DFT results

Task: estimate the MS2 result for CuNiCo₄S₈ in F4̄3m.
Answer: density of electronic states g(E) within roughly 0.4 eV on either side of the Fermi level 0.467 states/eV per atom

Task: estimate the DFT-PBE result for a Nb(Ti) center (site 2 of 3) in TiSiC₂ in P3m1 (1 out of 12) (remark: doubtful: the moment doesn't fit the electron count, so bands are partly filled on this k-mesh).
Answer: total spin moment per cell 0.862 μB and maximum local spin moment 0.053 μB

Q: What does PET-OMat-S (machine-learned potential) give for a Ta(Mo) center (site 3 of 3) in W₂Mo₅ in C2/m (1 out of 20)?
A: The substitution energy is -0.53 eV.

Q: What does PET-MAD-S 1.6 (machine-learned potential) give for a neutral Si vacancy in TaSi2 in P3212 (27-atom cell, Si-rich)?
A: The E_f is 1.66 eV.